DFT results

* Ti3Al (space group P63/mmc), (10-10) surface, 9.9 Å film: PET-OMAD-S (machine-learned potential) surface energy 2.1 J/m^2
* Sc3CuZn3Si2 (space group P-62m, no. 189), (10-10) face, 16.6 Å slab: PET-OMat-S (machine-learned potential) surface energy 1.5 J/m^2
* InSbSnS (space group R3m), (11-20) surface, 9.5 Å film: r2SCAN+rVV10 surface energy 0.4 J/m^2
* YZr3C2S2 (space group P3m1), (11-20) surface, 3.4 Å film: PET-MAD-S 1.6 (machine-learned potential) surface energy 1.7 J/m^2
* TiTaMoIr (space group F-43m, no. 216), (110) face, 6.6 Å slab: DFT (PBEsol) surface energy 3.0 J/m^2
* NiAgCu2 (space group I4/mmm, no. 139), (100) face, 7.5 Å slab: DFT (PBEsol) surface energy 1.7 J/m^2
* BaSrPt (space group F-43m, no. 216), (110) face, 21.0 Å slab: HSE06 hybrid DFT (remark: doubtful: it includes the strain energy of another functional's geometry) surface energy 0.4 J/m^2
* BaPdCuSi (space group R3m, no. 160), (11-20) face, 6.3 Å slab: PET-OMat-S (machine-learned potential) surface energy 0.7 J/m^2
* TbPd2Ge2 (space group I4/mmm, no. 139), (100) face, 4.2 Å slab: r2SCAN meta-GGA surface energy 1.3 J/m^2
* CdGaSbSe (space group R3m, no. 160), (11-20) face, 10.8 Å slab: PET-OMAD-S (machine-learned potential) surface energy 0.4 J/m^2
* WTiSiGe3 (space group C2, no. 5), (100) face, 10.5 Å slab: DFT (PBEsol) surface energy 1.6 J/m^2
* Au2SnSb (space group R3m, no. 160), (11-20) face, 8.3 Å slab: vdW-DF-cx (remark: doubtful: it includes the strain energy of another functional's geometry) surface energy 0.6 J/m^2
* Rh3Cu (space group I4/mmm, no. 139), (100) face, 3.7 Å slab: r2SCAN meta-GGA surface energy 2.3 J/m^2
* MgZrZn2 (space group Fm-3m), (110) surface, 16.1 Å film: r2SCAN+D3(BJ) surface energy 1.6 J/m^2
* Hf2Ni2Ga (space group P4/mbm), (101) surface, 11.8 Å film: r2SCAN meta-GGA surface energy 2.2 J/m^2
* AlBN2 (space group P-4m2, no. 115), (100) face, 4.2 Å slab: r2SCAN meta-GGA surface energy 2.5 J/m^2
* CdZn2O3 (space group I-4m2, no. 119), (100) face, 8.3 Å slab: PET-OMat-S+D3(BJ) (machine-learned potential) surface energy 1.1 J/m^2
* ScInO (space group R-3m, no. 166), (10-11) face, 11.8 Å slab: GAM (remark: doubtful: it includes the strain energy of another functional's geometry) surface energy 0.8 J/m^2
* Ga5AlN3Sb3 (space group Cm, no. 8), (010) face, 5.6 Å slab: MACE-MPA-0 (machine-learned potential) surface energy 0.4 J/m^2
* Hf3Ge2 (space group P4/mbm, no. 127), (101) face, 8.1 Å slab: HSE06 hybrid DFT (remark: doubtful: it includes the strain energy of another functional's geometry) surface energy 2.3 J/m^2
* Nb3V3Pt2 (space group R32, no. 155), (10-10) face, 10.1 Å slab: DFT (PBEsol) surface energy 2.8 J/m^2
* YZr5Zn6 (space group Immm, no. 71), (001) face, 21.2 Å slab: HISS (remark: doubtful: it includes the strain energy of another functional's geometry) surface energy 1.9 J/m^2
* Ga2Al2P3As (space group P3m1), (11-20) surface, 5.8 Å film: HSE06 hybrid DFT surface energy 0.8 J/m^2
* TiAl (space group R-3m, no. 166), (0001) face, 9.1 Å slab: HSE06 hybrid DFT (remark: doubtful: it includes the strain energy of another functional's geometry) surface energy 0.7 J/m^2